First-principles data

[r²SCAN] hexagonal Ti3Si in P63/mmc: net magnetization = 0.0 μB/atom
[r²SCAN] NaCd3O4 in Cmmm: net magnetization = 0.1 μB/atom
[r²SCAN] orthorhombic Mg2Pd3Au in Cmmm: net magnetization = 0.0 μB/atom
[r²SCAN] tetragonal RuIn2 in P4/mmm: net magnetization = 0.0 μB/atom
[r²SCAN] tetragonal Fe4Pd5 in I4/mmm: net magnetization = 1.6 μB/atom
[r²SCAN+rVV10] Nb2AlC MAX phase in P63/mmc: net magnetization = 0.0 μB/atom
[r²SCAN+rVV10] Bi3InTa4O16 in P1: net magnetization = 0.0 μB/atom
[r²SCAN] orthorhombic Ce3Cu4Si4 in Immm (remark: the magnetic order is undecided): net magnetization = 0.0 μB/atom
[r²SCAN] tetragonal ThSc2Mg in P4/mmm: net magnetization = 0.0 μB/atom
[r²SCAN+rVV10] orthorhombic LiPdZn4 in Cmcm: net magnetization = 0.0 μB/atom
[r²SCAN+D4] monoclinic AgRhS2 in P21/m: net magnetization = 0.0 μB/atom
[HSE] TlAg15Ga16Se24S8 in P1: net magnetization = 0.0 μB/atom
[r²SCAN] LaZn3Ge in I4mm: net magnetization = 0.0 μB/atom
[optB86b-vdW] cubic Ca4Se3 in Pm-3m: net magnetization = 0.0 μB/atom
[r²SCAN] tetragonal SrMg6Sn2 in P4/mmm: net magnetization = 0.0 μB/atom
[HSE06+D3] CdGaSbTe in R3m: net magnetization = 0.0 μB/atom
[r²SCAN] orthorhombic Sr6Ge5N2 in Pmmn: net magnetization = 0.0 μB/atom
[r²SCAN] Y3ZnN in Pnma: net magnetization = 0.0 μB/atom
[r²SCAN] B2 TaRu in Pm-3m: net magnetization = 0.3 μB/atom
[r²SCAN] CaLu2Te4 in P2/m: net magnetization = 0.0 μB/atom
[r²SCAN] tetragonal Nb4VSi3 in I4/mcm (remark: the magnetic order is undecided): net magnetization = 0.0 μB/atom
[HSE06+D3] rhombohedral GeSb2S4 in R-3m: net magnetization = 0.0 μB/atom
[r²SCAN+rVV10] monoclinic Nb5Se2S2 in C2/m: net magnetization = 0.0 μB/atom
[r²SCAN+rVV10] monoclinic Si2(CN2)N2 in C2: net magnetization = 0.0 μB/atom
[r²SCAN+rVV10] tetragonal SrSn3Te4 in P4/mmm: net magnetization = 0.0 μB/atom
[r²SCAN] rhombohedral Ag2Cr3TaS8 in R-3m: net magnetization = 0.0 μB/atom
[r²SCAN] tetragonal Na2CaSnS4 in I-4: net magnetization = 0.0 μB/atom
[r²SCAN] GdPb3 in Pm-3m: net magnetization = 0.0 μB/atom
[r²SCAN+rVV10] triclinic AgCu3Al4Se8 in P1: net magnetization = 0.0 μB/atom
[r²SCAN+rVV10] beta1-potassium hexafluorouranate(IV): net magnetization = 0.0 μB/atom
[HSEsol] AuScO2 in P63/mmc: net magnetization = 0.0 μB/atom
[HSE] orthorhombic YAlN2 in Pmc21: net magnetization = 0.0 μB/atom